Simulation summary

[PBEsol] β-PdBi₂, (100) surface, film 6.7 angstroms in thickness (remark: doubtful: it includes the strain energy of another functional's geometry): E_surf = 0.7 J m-2